Computed values

Task: estimate the r2SCAN+rVV10 result for the reaction Si-Si + NH3 → Si-NH2 + H-Si of one molecule with one Si-Si bond in silicon-rich hydrogenated amorphous silicon nitride (SiN:H) with 13% H (modelled as Si52N56H16) (at one 2.36 Å bond picked as typical, with the attacked Si bonded to 1 H, 2 N and 1 Si, and the leaving Si to 3 N and 1 Si at angles of 104°, 107° and 116° to the bond) (remark: this method missed its lab check on reaction energies; the glass is a bond-switching model).
Answer: Gibbs free energy of reaction at 25 °C with each gas at 1 bar 1.02 eV, Gibbs free energy of reaction at 400 °C with each gas at 1 bar 1.66 eV and Gibbs free energy of reaction at 900 °C with each gas at 1 bar 2.47 eV

Task: estimate the r2SCAN+rVV10 result for the reaction Si-O + NH3 → Si-NH2 + H-O of one molecule with one Si-O bond in Zn2SiO4 (amorphous) (at one 1.63 Å bond picked as typical, with the attacked Si bonded to 4 O, and the leaving O to 1 Si and 2 Zn at angles of 124° and 129° to the bond) (remark: this method missed its lab check on reaction energies; a learned potential made the glass; other bonds change too; the search is unsure in glasses with a metal; the attacked bond doesn't fully break; counted from a lower form of the glass).
Answer: Gibbs free energy of reaction at 25 °C with each gas at 1 bar 1.99 eV, Gibbs free energy of reaction at 400 °C with each gas at 1 bar 2.65 eV and Gibbs free energy of reaction at 900 °C with each gas at 1 bar 3.48 eV